PbNb₅ in Cmmm, +0.5% biaxial strain in the (010) plane | r²SCAN+SOC | density of states within about 0.2 eV of the Fermi level: 0.789 states/eV per atom
Al₄CuNi₂ in R3m | MACE-MPA-0 (machine-learned potential) | energy of formation: -0.19 eV/atom